Q: What does HSE06 give for substitutional In neighboring substitutional Au in diamond cubic silicon [#227] (charge -1, spin 1/2, about Cs symmetry, nucleus: Au with 3 Si at 2.35 to 2.39 Å and 1 In at 2.74 Å, part of the defect, 2.38 Å from the atom with the most spin) (remark: transition-metal guests' couplings missed their lab check; the orbital term is left out, and may be large)?
A: The ¹⁹⁷Au isotropic hyperfine coupling constant is -37.3 MHz and the ¹⁹⁷Au hyperfine anisotropy parameter (A∥ − a_iso)/2 is 19.2 MHz.